{"compound": "conversion of adsorbed CH2C(O)CHC(CH)O and adsorbed oxygen into adsorbed CH2C(O)CHC(C)O and adsorbed OH on Mo(111)", "method": "RPBE//rev-vdW-DF2", "remark": "not checked against measurements", "reaction energy (each species adsorbed separately) [eV]": -0.16}
{"compound": "surface reaction N2H4* → NH2NH* + H* over Rh(111) in the presence of 1.9 adsorbed acac groups per nm²", "system": "1.57 nm² cell, acac: acetylacetonate", "method": "optB88-vdW//rev-vdW-DF2", "remark": "not checked against measurements", "reaction energy (each species adsorbed separately) [eV]": 0.20}